diamond cubic elemental silicon, substitutional Na dopant (Na_Si), using elemental reference phases for the atomic chemical potentials by r2SCAN with HSE06 band edges (remark: not checked against measurements) => energy of defect formation with the Fermi level at the gap centre 3.94 eV, preferred defect charge q with the electron chemical potential at mid-gap 0.00 e
monoclinic HfO2 (P21/c), C on O's site next to interstitial H, on the O site with 3 Hf neighbours at a mean 2.08 Å, net spin 1 μB at charge +2 and 0 μB at charge +1 by hybrid DFT (HSE06) (remark: it has rearranged away from the named sites; one charge is never the lowest (negative U)) => mass-weighted lattice relaxation ΔQ between the +2 and +1 charge states 2.40 amu^½ Å, largest shift in atomic position between the relaxed +2 and +1 charge states 0.22 Å